At the HSE06 level, tetragonal Ru5Sc2GeSi2 (space group P4/mbm) shows a calculated E_gap of 0.00 eV.